Simulation summary

Hf4ZnGaN2 [P-6m2] by r²SCAN -> a-axis lattice constant 3.217 Å, c-axis length 13.78 Å